DFT results

1. gaseous Ti(MeCp)Me3: PBE0-D3(BJ) μ 1.42 D, HOMO level -7.01 eV, theoretical frontier orbital energy gap 5.80 eV, ZPE 566.0 kJ/mol, S° at T = 298 K 489 J/(mol K), harmonic frequency of the strongest IR band 832 1/cm
2. amorphous SiO2 with 4.1 OH per nm², reaction Ru(tmm)(CO)3 → Ru(tmm)(CO)2* + CO (Ru(tmm)(CO)3 = tricarbonyl(trimethylenemethane)ruthenium) at a full inhibitor layer of (3-aminopropyl)triethoxysilane (bound by APTES + H* → SiC7H18NO2* + C2H6O; 1.4 per nm²), 1.45 nm² cell: HSE06-D3(BJ)//r²SCAN+rVV10 (remark: not checked against measurements; one patch of a glass that a learned potential made; other bonds change too; the slab has a lower form) ΔE, separated reactants → adsorbed products 1.20 eV, overall energy change of reaction from isolated reactants to isolated products 1.32 eV
3. PO adsorbed on Si-terminated PtSi(011) (axes b < a < c): rev-vdW-DF2 shortest O–Si bond length between adsorbate and surface 1.69 Å, shortest P–Si bond length between adsorbate and surface 2.35 Å, shortest P–Pt bond length between adsorbate and surface 2.49 Å, intramolecular O–P bond length of the adsorbed species 1.70 Å
4. T-phase (P42/nmc) ZrO₂ (001) film with 6 layers of metal ions and vacuum on both sides, indexed with a = 3.6 Å, b = 3.6 Å, c = 5.2 Å, 2 × (O → 2 F) per 26 Å² surface cell on each side: r²SCAN+rVV10 (remark: not checked against measurements; it may have no barrier to the lower form; only metastable; the k-mesh can miss a band edge) depth of the bulk conduction band minimum below the higher of the two surface vacuum levels 4.15 eV, electron affinity E_vac − EC (bulk EC, lower of the two faces' vacuum levels) 4.12 eV
5. gas-phase reaction Hf(MeCp)Et3 → Hf(MeCp)Et2 + Et: a collision-limit estimate on ωB97M(2)//PBE0-D3(BJ) (remark: not checked against measurements) common logarithm of an upper bound on the high-pressure-limit rate constant in s⁻¹ at 200 °C -14.2, common logarithm of an upper bound on the high-pressure-limit rate constant in s⁻¹ at 300 °C -8.2, common logarithm of an upper bound on the high-pressure-limit rate constant in s⁻¹ at 400 °C -4.1
6. dimerized Ge(100) slab (2×1 reconstruction, one terminal H per dimer atom), band of the bend of GeH bonded to three Ge (2 modes per cell) at the reacting site before the step Ge-H* + HfCl4 → Ge-Cl* + HfHCl3, 1.3 nm² supercell: rev-vdW-DF2 (remark: not checked against measurements) integrated IR absorption intensity per cell, polarised along the surface normal 0.3 km/mol
7. one potassium atom on an unsupported 1H-phase MoTe₂ monolayer with one tellurium vacancy on the upper side, adsorbed from above, 62-atom sheet supercell: r²SCAN+rVV10 absolute HOMO level on the vacuum scale, atom side -4.25 eV, ε_LUMO relative to E_vac on the atom's side -3.58 eV
8. W (Im-3m), H trapped at a vacancy, vacancies in equilibrium, under 1 bar of H2, if no compound forms: PBEsol on rescaled r²SCAN geometries (remark: not checked against measurements; it has a very soft mode at the vacancy, so its vibrations are rough) base-10 logarithm of the solid solubility of hydrogen at 100 °C in atoms per matrix atom -41.6, base-10 logarithm of the solid solubility of hydrogen at 400 °C in atoms per matrix atom -23.9, base-10 logarithm of the solid solubility of hydrogen at 800 °C in atoms per matrix atom -15.7